Calculated properties

PbCeTeO₆ in P2₁2₁2₁, no. 19 by DFT (PBEsol) -> average volume per atom 14 Å3/atom
infinite-layer SrFeO2 in P4/mmm by r2SCAN+U -> bulk modulus K 116 GPa
MgAl₂GeN₄ in Pmn2₁, no. 31 by evGW0 from r2SCAN -> minimum direct band gap (evGW0) 5.68 eV
ZnTeO₄ in P2/c, no. 13 by DFT (r2SCAN) -> LTC in the direction of easiest heat flow at 300 K from the phonon Boltzmann equation at the r2SCAN level 8.09 W/m-K
BaCuAg in P-6m2, no. 187, (11-22) slab by DFT (r2SCAN) -> work function Φ 2.6 eV
Li₄ON₂ in Immm, no. 71 by DFT (r2SCAN) -> enthalpy of formation -0.9 eV per atom
Y2Bi2Te in P4/nmm by DFT (r2SCAN) -> average volume per atom 31 Å3/atom
PbS in P4/ncc, no. 130 by hybrid DFT (HSE06) -> theoretical band gap Eg 1.8 eV; vs expt.: PbS (NaCl type, Fm-3m): band gap = 0.42 eV
AgAlSe₂ in P2₁2₁2₁, no. 19 by DFT (r2SCAN) -> calculated density 4.90 g/cc, E_hull (compound itself excluded from the hull) 13 meV per atom, atomization energy per atom 3.61 eV per atom; vs expt.: AgAlSe2 (chalcopyrite, I-42d): density = 5.07 g/cm³ (X-ray)
HgZnGeS₄ in I-4, no. 82 by r2SCAN+rVV10 -> average volume per atom 22 Å3/atom
AlSiAsO₅ in C2/m, no. 12 by DFT (r2SCAN) -> theoretical band gap Eg 4.0 eV
Hf₄Ni₃CuSn₄ in P-43m, no. 215, spin-orbit: if heavy by the Boltzmann equation for a metal (on r2SCAN's electron-phonon coupling, with PBEsol's spin-orbit correction) -> phonon-limited electrical resistivity at 300 K 23.75 micro-ohm cm, r2SCAN electron-phonon resistivity at 300 K in the lowest-resistivity direction, including any SOC correction 23.75 micro-ohm cm, ratio of worst-direction to best-direction resistivity in r2SCAN, after any SOC correction 1.00, electron mean free path at 300 K 12.7 nm, r2SCAN Drude scattering time τ of electrons at 300 K, including any SOC correction 25.6 fs, line resistivity at 8 nm linewidth and 300 K (square cross-section, r2SCAN with any spin-orbit coupling correction) 46.3 micro-ohm cm
PbSn₂Po₃ in I4/mmm, no. 139 by r2SCAN+rVV10 -> bulk modulus K 44 GPa
Ag₂ZnSnS₄ in I-42m, no. 121, (001) slab by DFT (r2SCAN) -> ionization potential 5.3 eV
Ni₃Be₂Si₂ in R-3m, no. 166 by DFT (r2SCAN) -> enthalpy of formation -0.5 eV per atom
Fe7Ge3S13 in Cc by DFT (r2SCAN) -> average volume per atom 22 Å3/atom
ReGaGe in I4mm, no. 107 by r2SCAN+rVV10 -> magnetization M 0.0 μB/atom
Ba₂NiMoO₆ in Fm-3m, no. 225, temperature: 300 by Boltzmann equation in PET-OMat, on a structure that the potential relaxed and DFT didn't -> Tr(κL)/3 at 300 K (BTE, ML interatomic potential) 5.60 W/m-K, phonon thermal conductivity in the direction of highest conductivity at 300 K from Boltzmann transport calculations with an ML potential 5.60 W/m-K, lattice thermal conductivity along the least conductive direction at 300 K (BTE, machine-learned potential) 5.60 W/m-K, max/min LTC anisotropy at 300 K (MLIP-BTE) 1.00, mean lattice contribution to the thermal conductivity at 300 K with all elements monoisotopic (Boltzmann equation, machine-learnt potential) 5.68 W/m-K, phonon ⟨Γ/ω⟩ at 300 K (MLIP, BTE) 1.69 %
SrTi2SnO6 in R32 by DFT (r2SCAN) -> enthalpy of formation -2.9 eV per atom
KLaIn₄I₈ in I-4, no. 82 by r2SCAN+rVV10 -> enthalpy of formation -1.0 eV per atom
Nd₄NiMn₃O₁₂ in P-1, no. 2 by r2SCAN+U (remark: 4f moments left out) -> magnetization M 0.7 μB/atom
La2Po5O13 in I-4m2 by hybrid DFT (HSE06) -> magnetization M 0.0 μB/atom
ordered Hg₀.₄Zn₀.₆S in C2, no. 5 by a fit to the RPA's screening (on r2SCAN's bands) -> inverse screening length 1.25 Å⁻¹
Na2IrTaO6 in P21/c, (012) surface by DFT (r2SCAN) -> specific surface energy 1.3 J/m2